According to r2SCAN, a Si dangling bond (backed by three Si) with N in place of the Si near the interface of SiO2 on Si0.75Ge0.25(001) strained to Si (at a depth of 0.8 Å in the Si0.75Ge0.25 from interface 2) (remark: one site in one model; not checked against measurements) has a passivation reaction energy (negative if exothermic) exchanging atoms with N2 molecules and Si (Fermi level at mid-gap of Si0.75Ge0.25) of -0.39 eV.
According to rev-vdW-DF2, AlH(CH3) coadsorbed with a pre-existing acetylacetonate adlayer (2.5 acac per nm²) on an Al/Sc-terminated Al3Sc(111) slab (2.03 nm² cell, acac: acetylacetonate) has a nearest-neighbor distance from adsorbate Al to surface Al of 2.76 Å, a shortest Al-Sc distance (adsorbate Al, surface Sc) of 2.94 Å, a shortest H-Sc distance (adsorbate H, surface Sc) of 2.07 Å, an Al–C bond length in the adsorbate of 1.98 Å, a C–H bond length in the adsorbate of 1.10 Å and an Al–H bond length in the adsorbate of 1.69 Å.